crystal	theory	result
CH3CCH adsorbed on the (110) facet of tetragonal-phase MoSi2 terminated by molybdenum and silicon	rev-vdW-DF2	smallest bond length between C of the adsorbate and Si of the surface 1.87 Å; smallest bond length between C of the adsorbate and Mo of the surface 2.30 Å; r(C–H) within the adsorbate 1.10 Å; r_max(C–C), adsorbate-internal bonds 1.51 Å
CH3CH2CH2C* on TiSi2(131) (C54 phase, Si/Ti termination, cell with a < b < c)	rev-vdW-DF2	smallest bond length between C of the adsorbate and Si of the surface 1.84 Å; smallest bond length between C of the adsorbate and Ti of the surface 2.42 Å; smallest bond length between H of the adsorbate and Ti of the surface 2.12 Å; intramolecular C–C bond length of the adsorbed species 1.53 Å